r2SCAN+SOC gives rhombohedral Al<sub>3</sub>VZr<sub>2</sub> [#166] (uniaxial strain ε = +2.4% along [0001]) a net spin moment of 0.22 μ_B/atom.
r2SCAN predicts that monoclinic ZnCaBaCs<sub>2</sub>Se<sub>4</sub> [#8] (remark: doubtful) has a harmonic mean of the directional hole effective masses of 1.282 m0.
HSE06 gives tetragonal GaYO<sub>2</sub>Se [#99] (remark: doubtful) a harmonic mean of the directional hole effective masses of 0.731 m0.
PBEsol gives TiTaHfRu3 [P3m1] a DOS within ~0.2 eV of E<sub>F</sub> of 0.636 states/eV per atom, a Hill shear modulus of 95.36 GPa, a VRH Young's modulus of 252.5 GPa, an elastic stiffness coefficient c<sub>11</sub> of 363.7 GPa, an elastic stiffness coefficient c<sub>12</sub> of 173.3 GPa and an elastic stiffness coefficient c<sub>13</sub> of 180.3 GPa.